Calculated properties

1. InP: the InP(110) surface with 2 O, 1 Si and 2 H added, structure 507d29: PBEsol energy from the start 0.63 eV
2. Si: the Si(001) surface with 3 N and 2 H added, structure 59ba16: DFT-r2SCAN energy from the start -0.80 eV
3. SiO2: α-quartz with 2 N and 1 O added, structure d787f5: PBEsol energy from the start -8.10 eV
4. HfO2: monoclinic HfO2 with 2 C and 2 F added, and 2 O removed, structure f0a300: PBEsol energy from the start -0.67 eV